Simulation summary

optB88-vdW run on ZrSeTe (space group P3m1, no. 156), -1.2% (0001) biaxial strain finished: calculated Eg = 0.0 eV